InGaAl2P4 (space group Pmm2, no. 25), neutral interstitial Al, 64-atom cell by r2SCAN meta-GGA → largest shift of a host atom 2.534 Å
Hg3Zn5SSe7 (space group Pm, no. 6), neutral interstitial Li atom, 32-atom cell by r2SCAN meta-GGA → largest shift of a host atom 0.199 Å
Co6BSi2 (space group P-62m, no. 189), neutral interstitial B, 27-atom cell by r2SCAN meta-GGA → largest shift of a host atom 1.113 Å
CaCu2Al2 (space group P4/nmm, no. 129), neutral interstitial N atom, 30-atom cell by r2SCAN meta-GGA → largest shift of a host atom 0.492 Å
β-polonium, neutral interstitial C atom, 32-atom cell by DFT (PBEsol) → largest shift of a host atom 0.022 Å
AgBiW2O8 (silver bismuth tungstate) (space group C2/m, no. 12), neutral interstitial H atom, 24-atom cell by r2SCAN meta-GGA → largest shift of a host atom 0.327 Å
Cs2HfBrI5 (space group I4mm), neutral H interstitial, 36-atom cell by DFT (PBEsol) → largest shift of a host atom 0.217 Å
BaAlP2O8 (space group P-3m1, no. 164), neutral interstitial H atom, 36-atom cell by r2SCAN meta-GGA → largest shift of a host atom 0.204 Å
Sc3PtGa2Al3 (space group P-62m, no. 189), neutral interstitial Al, 27-atom cell by r2SCAN meta-GGA → largest shift of a host atom 1.057 Å
BaSn2O3 (space group C2), neutral Sn interstitial, 36-atom cell by DFT (PBEsol) → largest shift of a host atom 1.024 Å
La3SnSb2 (space group Immm, no. 71), neutral interstitial O atom, 30-atom cell by r2SCAN meta-GGA → largest shift of a host atom 0.477 Å
Pd7ZnAs2Te2 (space group I4/mmm, no. 139), neutral vacancy on the Pd sublattice (10-fold site), 24-atom cell by r2SCAN meta-GGA → largest shift of a host atom 0.149 Å
tausonite (STO), neutral interstitial Li atom, 40-atom cell by r2SCAN meta-GGA (remark: doubtful: the cell's symmetry or starting geometry may have kept it from a lower structure) → largest shift of a host atom 0.329 Å
CaNbSi2O7 (space group C2, no. 5), neutral interstitial F atom, 33-atom cell by r2SCAN meta-GGA → largest shift of a host atom 0.770 Å
TlNiGaF6 (space group P312, no. 149), neutral interstitial Tl, 27-atom cell by r2SCAN meta-GGA → largest shift of a host atom 0.338 Å
WNi2 (space group P6/mmm, no. 191), neutral interstitial C atom, 36-atom cell by r2SCAN meta-GGA → largest shift of a host atom 0.098 Å